Simulation summary

r2SCAN+D3(BJ) predicts that SnGeSe4 (space group P2/m) has a cell length a of 6.163 Å, a b-axis lattice constant of 3.710 Å and a c lattice constant of 6.447 Å.